compound & system & theory & remark & ¹¹⁵In quadrupolar coupling constant C_Q [MHz] \\
\hline
amorphous InGaZnO$_4$ with a low mass density of 5.53 g cm⁻³ & In atom (bonded to 5 O at 2.00 to 2.61 Å), defect-free, melt-quenched sample 3 & r2SCAN with semicore states & such values missed their lab check, which had only other elements; a learned potential made the glass; the sign means little, as η is near 1 & 407 \\
amorphous indium gallium zinc oxide with an atomic ratio of In:Ga:Zn = 10:1:1 & In atom (bonded to 5 O; to 4 O without the defect; 2.52 Å from the defect) at interstitial H (charge +1; as a hydroxyl; nearest metals In at 2.5 Å, In at 2.7 Å, Zn at 2.7 Å, In at 2.9 Å and In at 3.1 Å) & HSE06 on r2SCAN geometries & such values missed their lab check, which had only other elements; a learned potential made the glass; the sign means little, as η is near 1 & 308 \\
amorphous indium gallium zinc oxide with an atomic ratio of In:Ga:Zn = 5:1:3 & In atom (bonded to 6 O; 2.60 Å from the defect) at interstitial H (charge +1; as a hydroxyl; nearest metals In at 2.3 Å, In at 2.5 Å, In at 2.6 Å, Ga at 2.6 Å and In at 3.2 Å) & HSE06 on r2SCAN geometries & such values missed their lab check, which had only other elements; a learned potential made the glass; the sign means little, as η is near 1 & 112 \\
amorphous indium gallium zinc oxide with an atomic ratio of In:Ga:Zn = 2:1:1 & In atom (bonded to 6 O; 3.69 Å from the defect) at interstitial H (charge -1; as H on metal; nearest metals Ga at 1.6 Å, In at 2.1 Å, Ga at 2.9 Å, Ga at 3.3 Å and Ga at 3.7 Å) & HSE06 on r2SCAN geometries & such values missed their lab check, which had only other elements; a learned potential made the glass; usually not the lowest form at this charge; includes a lasting rearrangement of the glass; the sign means little, as η is near 1 & 79 \\
non-crystalline In$_2$O$_3$ & In atom (bonded to 5 O; to 6 O without the defect; 3.08 Å from the defect) at an O vacancy holding two H (charge 0; as two H on metals; the missing O was bonded to 4 In; nearest metals In at 2.0 Å, In at 2.1 Å, In at 2.9 Å, In at 3.2 Å and In at 3.6 Å) & LAK on r2SCAN geometries & such values missed their lab check, which had only other elements; a learned potential made the glass; the structure isn't a minimum in HSE06 & -215 \\
amorphous indium-gallium oxide (1:1 In:Ga) & In atom (bonded to 5 O at 2.08 to 2.26 Å), defect-free, melt-quenched sample 2 & LAK on r2SCAN geometries & such values missed their lab check, which had only other elements; a learned potential made the glass & 183 \\